DFT results

Compound  Case  Functional  Remark  Initial-state O 1s binding energy relative to the average for oxygen in the defect-free film [eV]  Initial-state O 1s core-level shift (CLS) from the same atom's binding energy in the pristine structure [eV]
amorphous InGaZnO4 cooled from the melt at 3 K/ps  O atom (bonded to 1 In, 1 Ga and 2 Zn; 2.79 Å from the defect) at interstitial H (charge -1; as H on metal; nearest metals Zn at 1.7 Å, In at 1.8 Å, In at 2.8 Å, Ga at 3.3 Å and Zn at 3.5 Å)  DFT (r2SCAN)  not checked against measurements; a learned potential made the glass; usually not the lowest form at this charge; without the cell's charged background, about 0.2 eV higher per unit of positive charge; with the core hole its sign may differ  -0.20  -0.38
amorphous InGaZnO_x (In/Ga/Zn molar ratio 5/1/6)  O atom (bonded to 1 In, 1 Ga and 2 Zn; 3.29 Å from the defect) at an O vacancy holding one H (charge -1; as H on metal; the missing O was bonded to 1 In, 1 Ga and 2 Zn; nearest metals Zn at 1.9 Å, Ga at 1.9 Å, In at 2.2 Å, Zn at 2.3 Å and Zn at 3.4 Å)  DFT (r2SCAN)  not checked against measurements; a learned potential made the glass; it may ionize in a larger cell; metals trap two of the electrons, and in HSE06 such forms are almost never as stable as charge +1; without the cell's charged background, about 0.2 eV higher per unit of positive charge; with the core hole its sign may differ  0.22  0.15
amorphous InGaZnO_x (In/Ga/Zn molar ratio 4/2/3)  O atom (bonded to 3 In; 2.88 Å from the defect) at an O vacancy holding one H (charge +1; as H on metal; the missing O was bonded to 3 In; nearest metals In at 2.0 Å, In at 2.2 Å, In at 2.2 Å, Ga at 3.0 Å and Zn at 3.1 Å)  DFT (r2SCAN)  not checked against measurements; a learned potential made the glass; without the cell's charged background, about 0.2 eV higher per unit of positive charge; with the core hole its sign may differ  -0.50  0.10
amorphous InGaZnO_x (In/Ga/Zn molar ratio 3/1/1)  O atom (bonded to 3 In and 1 Zn; 3.14 Å from the defect) at an O vacancy (charge 0; the missing O was bonded to 2 In and 2 Zn; nearest metals In at 1.8 Å, Zn at 2.0 Å, Zn at 2.1 Å, In at 2.4 Å and Zn at 3.2 Å)  DFT (r2SCAN)  not checked against measurements; a learned potential made the glass; with the core hole its sign may differ  -0.15  0.11
amorphous In-Ga-Zn oxide (In:Ga:Zn = 1:3:6)  O atom (bonded to 1 Ga and 2 Zn; 3.05 Å from the defect) at an O vacancy (charge +2; the missing O was bonded to 1 Ga and 2 Zn; nearest metals Zn at 1.9 Å, Ga at 2.4 Å, Zn at 2.5 Å, Ga at 2.8 Å and Zn at 3.6 Å)  DFT (r2SCAN)  not checked against measurements; a learned potential made the glass; without the cell's charged background, about 0.2 eV higher per unit of positive charge; with the core hole its sign may differ  -0.41  0.20
amorphous Ga2O3  O atom (neighbours Ga at 1.84 Å (which has 4 O), Ga at 1.96 Å (5 O), Ga at 2.04 Å (4 O); 2.48 Å from the defect) at an O vacancy (charge 0; the missing O was bonded to 3 Ga; nearest metals Ga at 1.4 Å, Ga at 1.6 Å, Ga at 2.1 Å, Ga at 3.0 Å and Ga at 3.4 Å)  DFT (r2SCAN)  not checked against measurements; a learned potential made the glass; with the core hole its sign may differ  0.27  0.48
In-Ga-O in the amorphous phase (In:Ga at. ratio 3:1)  O atom (of a hydroxyl; neighbours Ga at 1.91 Å (which has 4 O), In at 2.22 Å (6 O), In at 2.27 Å (6 O); H at 0.994 Å; 0.99 Å from the defect) at interstitial H (charge +1; as a hydroxyl; nearest metals Ga at 2.3 Å, In at 2.6 Å, In at 2.8 Å, In at 3.0 Å and In at 3.0 Å)  DFT (r2SCAN)  not checked against measurements; a learned potential made the glass; without the cell's charged background, about 0.2 eV higher per unit of positive charge; with the core hole its sign may differ  0.59  0.87
Ga-Zn-O in the amorphous phase (Ga:Zn at. ratio 5:1)  O atom (bonded to 2 Ga and 1 Zn; 2.94 Å from the defect) at an O vacancy holding two H (charge +2; as one H on metal and a hydroxyl; the missing O was bonded to 3 Ga; nearest metals Ga at 1.8 Å, Ga at 1.9 Å, Ga at 2.2 Å, Ga at 3.4 Å and Ga at 3.7 Å)  DFT (r2SCAN)  not checked against measurements; a learned potential made the glass; without the cell's charged background, about 0.2 eV higher per unit of positive charge; with the core hole its sign may differ  0.72  0.54
amorphous In-Ga-Zn oxide (In:Ga:Zn = 2:1:1)  O atom (bonded to 2 Ga and 1 Zn; to 1 In, 1 Ga and 1 Zn without the defect; 2.27 Å from the defect) at an O vacancy holding two H (charge +2; as one H on metal and a hydroxyl; the missing O was bonded to 1 In, 1 Ga and 2 Zn; nearest metals In at 1.8 Å, Zn at 2.0 Å, Zn at 2.2 Å, Ga at 2.4 Å and Zn at 3.6 Å)  DFT (r2SCAN)  not checked against measurements; a learned potential made the glass; without the cell's charged background, about 0.2 eV higher per unit of positive charge; with the core hole its sign may differ  -0.07  0.05